Computed values

HSE06 predicts that a defect pair of a Ge dopant on a Si site and a Na interstitial defect in α-quartz silica (total spin moment of 1 μB in the 0 charge state and 0 μB in the -1 charge state, with a metastable structure in the 0 charge state) (remark: it has rearranged away from the named sites; one charge is never the lowest (negative U); from an extrapolated curve; such barriers missed their lab check, and real ones can be far lower) has an Eb,p (classical, CC diagram, q = -1 before capture) of 1.76 eV.

HSE06 gives a Sr dopant on a Hf site in hafnium oxide (HfO₂) in Pca2₁ (net magnetization 1 μB (q = -1), 0 μB (q = -2)) (remark: one charge is never the lowest (negative U); from an extrapolated curve; such barriers missed their lab check, and real ones can be far lower) a non-radiative electron-capture barrier by Marcus theory, starting from charge state -1 of 2.21 eV, an Eb,p (classical, CC diagram, q = -2 before capture) of 0.00 eV and an activation barrier for capture of a hole at charge -2, Marcus model of 0.02 eV.

r2SCAN+rVV10 gives the band of the rock of GeH3 bonded to Sn (2 modes per cell) at the reacting site after the step Ge2H6(g) → GeH3* + GeH3* (at the two atoms of one dimer (bare Si and bare Sn)) on otherwise H-terminated Si(001)-2×1 (2.4 nm² surface cell) (remark: not checked against measurements; the product may have lower forms) a per-cell infrared absorption intensity for light polarized normal to the surface of 0.1 km/mol.

r2SCAN predicts that near-interface O vacancy in Si₂N₂O/Si(001) (z = 1.9 Å into a-Si₂N₂O (z = 0 at interface 1), bonding neighbors: 2 Si) (remark: one site in one model; the same calculation in HSE06 missed its lab check) has a U_eff = E(q+1) + E(q−1) − 2E(q) at q = +1 of -2.37 eV.

PBEsol predicts that Zn randomly substituted for Si in titanium disilicide (TiSi₂) in Fddd (11.9 defects per 100 lattice sites, i.e. 18% of the Si sublattice) has a crystal density of 4.58 g/cc and a volumetric strain with respect to the ideal crystal with an equal number of sites (error bar of at least 0.5 percentage points) of 2.8 %.

DD-r2SCAN predicts that a Se dopant on an O site in monoclinic zirconia (O site in a shell of 3 Zr, mean radius 2.09 Å, charge states +4 and +3 with net moments of 0 μB and 1 μB respectively, the +4 state being metastable) (remark: it has rearranged away from the named sites; one charge is never the lowest (negative U); the host also self-traps holes; such barriers missed their lab check, and real ones can be far lower) has an Eb,p (classical, CC diagram, q = +3 before capture) of 0.02 eV and an activation barrier for capture of a hole at charge +3, Marcus model of 0.04 eV.

ωB97M-V without VV10//ωB97X-D3(BJ) gives gaseous GeCl3(hfac) (name: trichloro(hexafluoroacetylacetonato)germane) (remark: not checked against measurements) an average static electronic dipole polarizability of 20.9 Å^3.

r2SCAN+rVV10 predicts that a capacitor at V = 0 (film: wurtzite AlN (0001), both electrodes: TiN (111) with Ti termination) (8 cation planes thick, rock-salt TiN strained to fit the film, abrupt single-domain model, with 1/3 N added for each outermost cation at its top interface, polarized away from the top interface, planes counted from the interface that the polarization points away from) (remark: not checked against measurements) has an avg. cation Bader charge, cation plane no. 7 of 2.39 e and an avg. cation Bader charge, cation plane no. 8 of 1.47 e.

RPBE//rev-vdW-DF2 gives the CCHCH₂CHCCHCHCO* fragmentation step giving CHCHCCHCH₂CHC* + CO* on an Pt(111) slab (remark: not checked against measurements) a reaction energy E_rxn, non-interacting separate adsorbates of -0.59 eV.

r2SCAN+rVV10 gives EtOH adsorbed on hydroxylated α-Al2O3(0001), with 5.1 terminal OH and 5.1 bridging OH per nm² (coverage 0.73 per nm², intact) (remark: a bond of the surface opens) a Bader net charge on the adsorbed molecule or its fragments of -0.01 e and an adsorption-induced vacuum level shift of -1.09 eV.

rev-vdW-DF2 predicts that HBr* → Br* + H* on Br-precovered Mo(321) (7.2 Br atoms/nm²) (supercell area of 1.11 nm²) (remark: the saddle is mainly another motion than the bond's breaking) has a stretched Br-H bond length in the TS geometry (bond breaking) of 1.50 Å, an absolute value of the transition-state imaginary frequency, frozen slab of 502 cm⁻¹, a Q_ads^TS (Bader, net) of -0.06 e and a ZPE(TS) − ZPE(reactant state) of -0.05 eV.

RPBE//rev-vdW-DF2 predicts that HCHO* dissociation to HCO* + H* on F/Ru(0001) with 11.8 F atoms/nm² (supercell area of 1.02 nm²) (remark: the barrier may be far too high, as the path may not begin at the reactant's lowest pose; any barrier to entering the layer is left out; the top lies below the separated reactants or products) has an apparent activation energy relative to the gas-phase reactant of 0.68 eV.

PBEsol on r2SCAN geometries predicts that Mn diffusing by the vacancy mechanism in palladium silicide (Pd₂Si) in P-62m (substituting for Pd, as a complex with a vacant Pd site) (remark: not checked against measurements; activation energies built on it missed their lab check) has a migration barrier within the (001) plane of 1.37 eV, an Em (3D), upper bound of 1.60 eV and an E_saddle,max (solute hops) − E_min (solute–vacancy pair) of 1.06 eV.

HISS gives interstitial hydrogen in amorphous indium tungsten zinc oxide (In:W:Zn = 3:1:2) (remark: a learned potential made the glass; not checked against measurements; single trapped electrons weren't searched, and may be lower in hybrids) a spread (1σ) of the +1/-1 defect transition level over sites of 0.26 eV, a σ of ε(+1/-1) over sites, after any downhill hop at each charge of 0.28 eV and a standard deviation σ of the site-resolved (+1/-1) charge-state transition levels (hydride centers only at charge -1) of 0.25 eV.

ωB97M-V/SMD//B3LYP-D4 with no outer waters predicts that aqueous-phase [Ga(CH₂N₅)(CH₃N₅)(OH)₂(H₂O)] (trigonal bipyramidal, singlet, ligand bound by 2 ring N, protonated at ring N; ligand, in any protonation state: 5-aminotetrazolate) has a lowest Wiberg bond order from Ga to the ligand's ring N of 0.42, a highest Wiberg bond order from Ga to the ligand's ring N of 0.48, a smallest Wiberg bond order among the Ga–OH bonds of 0.67, a maximum Ga–OH Wiberg bond index of 0.69 and a Wiberg bond index (WBI) of the Ga–water bond of 0.26.

rev-vdW-DF2 predicts that an ordered monolayer of the silanetriol C12H12O3Si (O-H* + R-Si(OH)3 → O-Si(OH)2R* + H2O, R = biphenyl-4-yl) on 4H-SiC(0001) with one OH on every top-layer Si atom (surface density 3.49 molecules per nm², 2 in each cell) (remark: this kind of calculation missed its lab check; on the hexagonally stacked one of this polytype's two terraces; such changes were mostly too negative; the silanes aren't cross-linked; the uncoated slab has two close forms, which differ in work function) has a work function shift relative to the uncoated surface, from the vacuum potential step in the absence of band bending of -0.67 eV.